DFT results

Crystal & Space group & Method & Volume [Å³/atom] \\
\hline
CsK2MnF7 & P4/mbm, tetragonal & PBE+U & 18 \\